First-principles data

crystal & symmetry & case & theory & remark & result \\
\hline
NiSi & Pmmn & +5.4% shear strain between [010] and [100] & r2SCAN meta-GGA & - & near-Fermi-level density of states (DOS, window half-width ≈ 0.2 eV) 0.268 states/eV per atom; mean Fermi speed 5.965 10⁵ m/s; E(ε) − E(0) 13.27 meV/atom; τ 6.861 GPa \\
Fe2SbO & I4_1/amd & on the lattice of Fe2BiO & DFT (PBEsol) & - & near-Fermi-level density of states (DOS, window half-width ≈ 0.2 eV) 0.981 states/eV per atom; maximum atom-resolved spin moment 2.417 μ_B \\
Ru3Pt2NiAl2 & P4/mmm & - & WC & - & near-Fermi-level density of states (DOS, window half-width ≈ 0.2 eV) 0.954 states/eV per atom \\
FeCo4Pd2Pt3 & Pmm2 & at 10 GPa & DFT (PBEsol) & - & near-Fermi-level density of states (DOS, window half-width ≈ 0.2 eV) 1.036 states/eV per atom; spin polarisation near the Fermi level -63.72 %; maximum atom-resolved spin moment 2.846 μ_B \\
Mn4Co2SiGe & P-4m2 & - & DFT (PBEsol) & - & near-Fermi-level density of states (DOS, window half-width ≈ 0.2 eV) 0.779 states/eV per atom; spin polarisation near the Fermi level 98.01 %; maximum atom-resolved spin moment 2.679 μ_B \\
Ni5CdP & P4/mmm & on the lattice of Ni5InP & r2SCAN+rVV10 & - & near-Fermi-level density of states (DOS, window half-width ≈ 0.2 eV) 0.869 states/eV per atom \\
Ti2Al2C3 & C2/m & +4.5% shear strain between [001] and [010] & DFT (PBEsol) & - & near-Fermi-level density of states (DOS, window half-width ≈ 0.2 eV) 0.365 states/eV per atom; E(ε) − E(0) 6.860 meV/atom; τ 4.362 GPa \\
Hf3Sn & P6_3/mmc & - & LAK & - & near-Fermi-level density of states (DOS, window half-width ≈ 0.2 eV) 0.666 states/eV per atom \\
Sc2ZrTaN4 & P2/m & - & SCAN & - & near-Fermi-level density of states (DOS, window half-width ≈ 0.2 eV) 0.272 states/eV per atom \\
TiNb2TaSi4 & Pmm2 & on the lattice of TiMo2TaSi4 & r2SCAN meta-GGA & doubtful & near-Fermi-level density of states (DOS, window half-width ≈ 0.2 eV) 0.403 states/eV per atom \\
Sr2Pd3CuBi4 & P-4m2 & -1.6% uniaxial strain along [100] & HSE06 hybrid DFT & - & near-Fermi-level density of states (DOS, window half-width ≈ 0.2 eV) 0.393 states/eV per atom; longitudinal stress in uniaxial tension (+) or compression (−) -0.444 GPa \\
Sr6SnSiO2 & P4/mmm & on the lattice of Ca6SnSiO2 & LAK & - & near-Fermi-level density of states (DOS, window half-width ≈ 0.2 eV) 0.031 states/eV per atom \\